formula; space group; theory; total magnetic moment per atom [μ_B/atom]
Ti5Te4; No. 87; r2SCAN; 0.00
CaLaCrTiO6; No. 7; r2SCAN+U; 0.00